Computed values

rev-vdW-DF2//r2SCAN+rVV10 gives the reaction O-H* + MoO2Cl2 → O-MoO2Cl* + HCl at a full inhibitor layer of trimethoxy(propyl)silane (bound by Si(nPr)(OMe)3 + H* → SiC5H13O2* + CH4O; 0.7 per nm²) on methylated amorphous SiO₂ with 2.8 × 10¹⁴ Si-CH₃/cm² and 1.4 × 10¹⁴ OH/cm² (SiOCH model) (A = 1.45 nm² per cell) (remark: not checked against measurements; one patch of a glass that a learned potential made; the slab may have a lower form) a ΔETS (vs. separated reactants) of 0.70 eV, an ETS − EIS, with the adsorbed state as initial state (IS) of 1.13 eV, a reaction energy from the separated reactants to the adsorbed products of 0.05 eV and a reaction energy between isolated reactants and isolated products of 0.41 eV.